We ran HSE06 on r²SCAN geometries on interstitial Ru in amorphous BN with sp²-hybridized bonding (charge 0 e, most stable site in each amorphous cell, cell-averaged) (remark: not checked against measurements; the glass is a bond-switching model; the glass settled further in some cells) and found that its formation energy with μ_Ru set to the energy of an isolated Ru atom is -3.40 eV. When an isolated slab with 8 metal-atom layers built from bulk ferroelectric Pca21 HfO₂ in the (110) orientation (polar axis: c, supercell: 2x1, adsorbates: none) is calculated with r²SCAN on r²SCAN+rVV10 geometries (remark: not checked against measurements), the E_surf (mean of both faces) is 1.82 J/m2, the E − E(bulk monoclinic P21/c) is 580.3 meV per cation, the bulk energy of the parent phase with respect to monoclinic P21/c bulk is 61.7 meV per cation and the absolute difference in E_vac between the top and bottom surfaces is 0.00 eV. We ran HSE06 + transition-state theory with a kT/h prefactor on a regular O atom near the interface of amorphous HfO2 on amorphous InGaZnO4 (2.8 Å into the amorphous InGaZnO4 from interface 2, total charge +1, reaction: O-H → H on another O, sought towards the channel's middle) (remark: one path at one site in one model; not checked against measurements) and found that its log10 of the ZPE-corrected forward rate constant in s⁻¹ at 125 °C is 8.1 and its log10 of the ZPE-corrected forward rate constant in s⁻¹ at 400 °C is 10.3. When one F atom on free-standing graphene with a six-atom hole (one ring) whose 6 rim atoms each carry one H is calculated with RPBE-D3(0) on r²SCAN+rVV10 geometries (remark: barely checked against measurements), the E(host) + E(free atom) − E(host + atom) at the lowest-energy site is 2.70 eV and the energy relative to ½ F2 (at its deepest site) is -1.73 eV. We ran RPBE on Ru/Nb(2 ML)/Ta(110) (single adatom, pseudomorphic film) (remark: the same calculation in r2SCAN+rVV10 missed its lab check on metal adatoms; the added element's arrangement is assumed) and found that its Ead, free-atom reference (negative for exothermic adsorption) is -5.786 eV. We ran HSE06 + Boltzmann transport with a constant mean free path on Li₂AgIn (F4̄3m, cubic) (structure optimized with r2SCAN) (remark: not checked against measurements) and found that its orbital MR (B ⊥ I, Bλ = 100 T nm, three-axis average) is 0.48 %, its orbital MR (B ⊥ I, Bλ = 1000 T nm, three-axis average) is 18 %, its longitudinal Lorentz-force magnetoresistance Δρ/ρ0 (three-axis mean, B × mean free path = 100 T nm) is 0.29 % and its longitudinal Lorentz-force magnetoresistance Δρ/ρ0 (three-axis mean, B × mean free path = 1000 T nm) is 9.5 %. When the reaction H2* → 2 H* on Si-terminated ZrSi2(021) (axes c < a < b) is calculated with harmonic transition-state theory on optB88-vdW//rev-vdW-DF2 (remark: the same calculation in rev-vdW-DF2 missed its lab check on barriers), the log10(kf/s⁻¹) at 200 °C is 10.1, the log10(kf/s⁻¹) at 300 °C is 10.5, the log10(kf/s⁻¹) at 400 °C is 10.9, the log10(k_rev/s⁻¹) at 300 °C, per site at unit coverages is 2.1 and the log10 γ at 300 °C, γ = reaction probability per gas-surface collision is -3.8. We ran r²SCAN+rVV10 on Ir self-diffusion in bulk Ir (remark: the same calculation in r2SCAN missed its lab check) and found that its migration barrier of the Ir vacancy is 2.75 eV and its migration barrier of the Ir self-interstitial is 0.10 eV. We ran DFT (PBEsol) on interstitial B in the stack Mo(110)/amorphous SiO₂/Mo(110), with 1.8 additional O/nm² (1.7 angstrom from the electrode's outer atomic plane at interface no. 1, 8.9×10¹³ per square centimetre) (remark: one site in one model; includes a wider rearrangement of the stack; not checked against measurements) and found that its formation energy at the electrode's Fermi level (against α-rhombohedral B) is -0.45 eV. When the band of the symmetric N-C stretch of CH3 bonded to N (mixed with the rock of CH3 bonded to N; 2 modes per cell) at the reacting site after the step O-H* + HfCp(NMe2)3 → O-Hf(C5H5)(NMe2)2* + HNMe2 on α-cristobalite SiO₂(101) surface with 4.9 single silanol groups per nm² (1.6 nm² per periodic cell) is calculated with DFT (PBEsol) (remark: the product may have lower forms), the mean bond distance of the stretching bonds is 1.457 Å. When an In atom (bonded to 5 O; 2.85 Å from the defect) at interstitial H (charge +1; as a hydroxyl; nearest metals Zn at 2.3 Å, Zn at 2.4 Å, In at 2.6 Å, In at 2.6 Å and In at 2.8 Å) in amorphous phase of In-Ga-Zn-O with 3:1:2 cation stoichiometry is calculated with HSE06 on r²SCAN geometries (remark: such values missed their lab check, which had only other elements; a learned potential made the glass), the C_Q (e²qQ/h) of ¹¹⁵In is 219 MHz. We ran harmonic transition-state theory on RPBE//rev-vdW-DF2 on *CHCHC → *CCHC + *H on Rh(111) predosed with carbon to 4.0 atoms nm⁻² (slab cell with a surface area of 1.01 nm²) (remark: the layer rearranges into a higher form than its reference, and a lower one may exist) and found that its log10(kf/s⁻¹) at 200 °C is 5.7, its log10(kf/s⁻¹) at 300 °C is 7.0, its log10(kf/s⁻¹) at 400 °C is 7.9 and its log10(k_rev/s⁻¹) at 300 °C, per site at unit coverages is 9.1. When the gas-phase reaction VO(NMe2)3 → V(O)H(NMe2)2 + MeN=CH2 is calculated with CCSD(T)//PBE0-D3(BJ) (remark: not checked against measurements), the ΔH_rxn at 298 K is 171.7 kJ/mol. We ran r²SCAN+rVV10 on Ti-substituted Pca2₁ ZrO₂, 6.25% of cation sites (ε = +1% (biaxial), (001) film, Zr₃₀Ti₂O₆₄ SQS supercell, uniform P reversal, oxygen moving across the cation planes via a Pbcm structure) and found that its cell volume per cation at the saddle point is 33.15 Å³ and its computed E_gap (at the transition state) is 3.39 eV. When one Cl adatom on a bare (010)-oriented NiSi surface (Pnma cell with its shortest axis along b) is calculated with r²SCAN+rVV10 (remark: this method missed its lab check on barriers; probably depends on the cell's size; the thin slab distorts; the surface is metastable, as it has a lower form), the adatom migration barrier for hopping in the most favourable direction is 0.475 eV and the Ed (hopping, second easiest direction) is 0.937 eV. When one extra H2O molecule (intact or dissociated into two OH groups) in amorphous In-Ga-Zn-O (In:Ga:Zn = 1:1:2) (charge 0, as two hydroxyls, with O bonded to Ga at 1.89 Å, Zn at 2.05 Å, and O bonded to Ga at 1.91 Å, In at 2.11 Å) is calculated with DFT (r2SCAN) (remark: a learned potential made the glass), the highest local vibrational mode frequency of the defect (harmonic, frozen host) is 3488 1/cm and the average Bader charge of those O atoms is -1.31 e. When interstitial Cr in alpha-SnO (P4/nmm) is calculated with r²SCAN+rVV10, the nearest-neighbor Cr-O distance (charge state +1) is 1.94 Å. When the oxidative addition reaction CoCl₂ + HCl → CoHCl₃ in the gas phase is calculated with ωB97M-V//ωB97X-D3(BJ) (remark: this method missed its lab check on transition metals' reaction enthalpies; spin-contaminated; a species has a lower, rearranged form), the ΔrH(298 K) is 233.2 kJ/mol, the free enthalpy of reaction ΔrG at 100 °C and 1 bar is 278.6 kJ/mol, the free enthalpy of reaction ΔrG at 200 °C and 1 bar is 290.7 kJ/mol, the free enthalpy of reaction ΔrG at 300 °C and 1 bar is 302.7 kJ/mol and the free enthalpy of reaction ΔrG at 400 °C and 1 bar is 314.6 kJ/mol. When the gas-phase reaction [AlMe2(SMe)]2 → 2 AlMe2(SMe) is calculated with PBE0-D3(BJ) (remark: not checked against measurements), the heat of dissociation at 298 K is 190.0 kJ/mol and the ΔS_rxn at 298 K and 1 bar is 239 J/(mol K). We ran LAK on r²SCAN geometries on an In atom (neighbours O at 2.05, 2.05, 2.23 and 2.32 Å; H at 1.86 Å; nearest metal In at 3.14 Å; 1.86 Å from the defect) at an O vacancy holding two H (charge +2; as one H on metal and a hydroxyl; the missing O was bonded to 4 In; nearest metals In at 2.1 Å, In at 2.2 Å, In at 2.3 Å, In at 2.7 Å and In at 3.6 Å) in amorphous phase of In-Ga-Zn-O with 4:1:1 cation stoichiometry (remark: such values missed their lab check, which had only other elements; a learned potential made the glass; includes a lasting rearrangement of the glass) and found that its C_Q (e²qQ/h) of ¹¹⁵In is -277 MHz and its quadrupolar asymmetry is 0.42. We ran ωB97X-D3(BJ) on gaseous CHBrI (name: bromoiodomethyl radical) and found that its Hirshfeld atomic charge of C is -0.13 e, its Hirshfeld atomic charge of H is 0.06 e, its Hirshfeld atomic charge of Br is 0.01 e, its Hirshfeld atomic charge of I is 0.05 e, its Hirshfeld atomic spin population of carbon is 0.66 and its Hirshfeld atomic spin population of hydrogen is 0.04. When the reaction MoO(EtCp)* → MoO* + (EtCp)* on Mo(110) is calculated with RPBE//rev-vdW-DF2 (remark: this method puts whole depositions too far uphill), the ΔE_rxn (species adsorbed separately) is 0.44 eV. We ran rev-vdW-DF2 on an ordered monolayer of the phosphonic acid C18H39O3P (R-PO(OH)2 → RPO3H* + H*, R = octadecyl, H* on a surface anion) on bare (1̄11) surface of the monoclinic polymorph of ZrO₂ (2.25 molecules per square nanometre, with 1 in the computational cell) (remark: this kind of calculation missed its lab check; protons moved, so the layer isn't quite the equation's product) and found that its monolayer height, measured from the uncoated surface's highest atom to the molecules' highest atom with H omitted is 11.8 Å. When La-substituted Al₀.₆₇Sc₀.₃₃N in the layered hexagonal phase, kept flat, with La at 8.33% cation-site occupancy (film constrained in plane to the (0001) net of the wurtzite phase, equibiaxial strain +2%, alloy modeled by one Al₂₈Sc₁₆La₄N₄₈ SQS) is calculated with DFT (r2SCAN) (remark: not checked against measurements), the a lattice parameter is 3.400 Å and the c-axis length is 4.605 Å.